Calculated properties

RPBE on r2SCAN geometries predicts that an Au atom occupying an Ta site in amorphous Ru50Ta50 (mean of the per-site values) (remark: the same calculation in r2SCAN missed its lab check; a learned potential made the glass; only 2 sites gave a value; sites were chosen for an easy hop of the host's atom) has an Ea(vacancy hop) − Ea(Ta self-hop), from barrier difference minus vacancy binding of -0.17 eV.
r²SCAN gives an Mo atom occupying an Ta site in amorphous TaN (mean of the per-site values) (remark: not checked against measurements; a learned potential made the glass; other atoms move most in some hops; some hops don't start from their lowest state; the electronic state varies in some hops; some hops differ from the host atom's; sites were chosen for an easy hop of the host's atom) an Ea(vacancy hop) − Ea(Ta self-hop), from barrier difference minus vacancy binding of -0.17 eV.